Computed values

crystal, space group, system, method, remark, result
CsSrBiBr6, P312, "+1.6% biaxial strain in the (11-20) plane, other dimensions held", r2SCAN, without LO-TO splitting, top zone-centre optical mode 156 cm-1
AgLiMgSe3SiTe, P1, -, HSE06, without LO-TO splitting, top zone-centre optical mode 425 cm-1
CuGaSeTe, Cc, -, PBEsol, -, shear modulus (VRH average) 28.56 GPa; Hill Young's modulus EH 74.42 GPa; Poisson's ratio (Voigt–Reuss–Hill average) 0.303; longitudinal sound speed in the polycrystalline material 4.144 km/s; polycrystalline shear wave velocity 2.204 km/s
CuAuAgIn, I-4m2, -, AM05, -, atomic volume 16.4 Å3/atom
La2AuGe, Fm-3m, -, mBEEF, -, heat of formation -0.81 eV/atom
Ir3In2Al, P4/mmm, "+3.6% biaxial strain in the (001) plane, other dimensions held", r²SCAN+SOC, -, density of electronic states g(E) within roughly 0.2 eV on either side of the Fermi level 0.335 states/eV per atom; ΔE vs. the undeformed cell 51.98 meV/atom; mean in-plane stress σ∥ (positive = tensile) 13.55 GPa
BaHPSr, P6_3mc, -, r2SCAN, doubtful, orientationally averaged effective hole mass (harmonic average) 1.991 m₀
K2Se4TlV, I-42m, -, HSE06, -, theoretical Eg^dir 2.195 eV
Ba2GeLi3, R-3m, -, SCAN+rVV10, doubtful: it relaxed to a cell whose proportions differ from the given one's by over 8%, density of electronic states g(E) within roughly 0.2 eV on either side of the Fermi level 1.053 states/eV per atom
Cs2NbF4, I4/mmm, on the lattice of Cs2VF4, PBEsol, -, theoretical bandgap energy 0.00 eV
CaZnGa, P63/mmc, at 0.5 GPa, r2SCAN, -, atomic volume 21.0 Å3/atom
La2CoNi5Cu4, Cmmm, -, PBEsol+DMFT, -, maximum long-time d-shell magnetic moment in the paramagnetic phase 1.033 μ_B; maximum equal-time d-shell moment 1.635 μ_B; ratio of the quasiparticle effective mass to the band mass 2.109
MgNaO2Rb, C2/c, "+3% biaxial strain in the (001) plane, other dimensions held", evGW0@r²SCAN, -, theoretical bandgap energy 5.00 eV
ordered AlP0.75As0.25, P-4m2, +1% biaxial strain in the (001) plane, DD-RSH-CAM, -, theoretical Eg^dir 2.198 eV
AgInMg2Se4, I-42m, "+1.5% biaxial strain in the (100) plane, other dimensions held", HSE06, -, lowest zone-center optical phonon frequency (negative if imaginary) 51.31 cm-1
AlFeO6Sr2, Fm-3m, -, PET-OMat-S (machine-learned potential), not the ground state, B0 98 GPa
Rb2MoCl4Br2, I4/mmm, -, LDA, -, heat of formation -1.74 eV/atom
Pd2Cu2Zn, I4/mmm, -, PET-OMat-S (machine-learned potential), -, B0 145 GPa
CaPtNiGa2, I-4m2, -, HSEsol, without LO-TO splitting, top zone-centre optical mode 248 cm-1
Co2HfSi2, I4/mmm, -2% biaxial strain in the (110) plane, PET-OMat-S (machine-learned potential), -, atomic volume 13.0 Å3/atom
CuHfMoTi, F-43m, -, HSE06, -, lowest zone-center optical phonon frequency (negative if imaginary) 164.5 cm-1
MoNi2, P6/mmm, -, PBEsol, -, density of electronic states g(E) within roughly 0.2 eV on either side of the Fermi level 0.886 states/eV per atom; avg. Fermi velocity vF 3.938 10⁵ m/s; shear modulus (VRH average) 105.3 GPa; Hill Young's modulus EH 278.4 GPa; elastic stiffness c11 438.3 GPa; elastic stiffness c12 209.7 GPa
AgNaS2Se2Tl2, C2, -, PBEsol, doubtful: the gap is so narrow that the bands may be crossed or inverted, theoretical bandgap energy 0.11 eV
Ca2CdP2, P3m1, -, PET-OMat-S (machine-learned potential), -, "lowest zone-center optical phonon frequency (negative if imaginary) 108.5 cm-1; directionally averaged lattice thermal conductivity κL at 300 K 1.741 W/m·K; lattice contribution to the thermal conductivity normal to the c axis at 300 K 1.784 W/m·K; c-axis lattice thermal conductivity at 300 K 1.654 W/m·K; κl,avg (300 K, no isotope scattering) 1.752 W/m·K"